Simulation summary

- Pb2CdSeTe2 (C2/m), (110) surface, 4.2 Å film: HISS CBM depth below vacuum 3.15 eV
- CuIn2PSe2(100) slab (#119), 4.1 Å film: LDA CBM depth below vacuum 4.57 eV